Compound & Symmetry & Functional & Remark & Enthalpy of mixing ΔH$_{mix}$ from the F$\bar{4}$3m end members ScHfIrCu and ScHfCoCu [meV per atom] \\
\hline
Sc$_4$Hf$_4$Co$_3$IrCu$_4$ & P$\bar{4}$3m, no. 215 & r2SCAN & doubtful: it includes the strain energy of another functional's geometry & 28.11 \\